DFT results

the seventh transition state in the aqueous cleavage of the Si-N bond of Si(NH2)3-NHSi(NH2)3 (a cluster model of silicon nitride) by HF with H3O⁺, 3 further explicit waters, etchant at 1 mol/L, its parts already together, associative path; at this point: H transfer / B3LYP-D4/C-PCM / Si–N distance to the leaving group 1.954 angstrom / magnitude of the unstable-mode frequency 987 cm-1
second saddle point along the path for aqueous-phase Si–N cleavage by H2F3⁻ in a Si(NH2)3–NH2 cluster representing silicon nitride, 3 further explicit waters, etchant at 1 mol/L, associative path; at this point: Si-N breaks and H transfer / B3LYP-D4/C-PCM / Si–N distance to the leaving group 2.981 angstrom / magnitude of the unstable-mode frequency 94 cm-1
third transition state in the aqueous cleavage of the Si-N bond of Si(NH2)2F-NHSiH3 (a cluster model of silicon nitride) by water (helped by H2PO4⁻), 3 further explicit waters, etchant at 1 mol/L, associative path; at this point: H transfer / B3LYP-D4/C-PCM / Si–N distance to the leaving group 1.721 angstrom / magnitude of the unstable-mode frequency 440 cm-1
the third transition state in the aqueous cleavage of the Si-N bond of Si(NH2)(OH)2-NH2 (a cluster model of silicon nitride) by OH⁻, 3 further explicit waters, etchant at 1 mol/L, associative path; at this point: H transfer / B3LYP-D4/C-PCM / Si–N distance to the leaving group 1.728 angstrom / magnitude of the unstable-mode frequency 674 cm-1